First-principles data

## F/θ-CuAl2(101) (Al/Cu-terminated), atomic adlayer, A = 1.41 nm²
rev-vdW-DF2 results
remark: the surface itself rearranges; at best metastable in rev-vdW-DF2; lies above a mixture of thinner and denser layers in rev-vdW-DF2
eΦ at an adsorbate coverage of 8.5 per nm²: 5.54 eV
average QTAIM (Bader) charge per adsorbate at 8.5 nm⁻²: -0.91 e

## Cp-covered Rh(100), A = 1.82 nm²
rev-vdW-DF2 results
remark: a forced packing, past saturation
eΦ at an adsorbate coverage of 3.9 per nm²: 3.97 eV
average QTAIM (Bader) charge per adsorbate at 3.9 nm⁻²: -0.29 e

## Ag(100) slab, initially bare, with F surface coverage of 18.1 atoms per square nanometre, cell area 1.33 nm²
r2SCAN+rVV10 results
remark: a rebuilt layer, which a real surface needn't reach; this method missed its lab check on level shifts
work function Φ: 6.21 eV
shift in work function (ΔΦ) caused by the surface modification: 1.93 eV

## atomic F adsorbed on the Al-terminated (110) surface of D0₂₃ ZrAl3, A = 1.47 nm²
rev-vdW-DF2 results
remark: the surface itself rearranges; lies above a mixture of thinner and denser layers in rev-vdW-DF2
eΦ at an adsorbate coverage of 8.2 per nm²: 4.57 eV
average QTAIM (Bader) charge per adsorbate at 8.2 nm⁻²: -0.96 e
eΦ at an adsorbate coverage of 10.2 per nm²: 5.06 eV
average QTAIM (Bader) charge per adsorbate at 10.2 nm⁻²: -0.94 e
eΦ at an adsorbate coverage of 12.2 per nm²: 4.70 eV
average QTAIM (Bader) charge per adsorbate at 12.2 nm⁻²: -0.93 e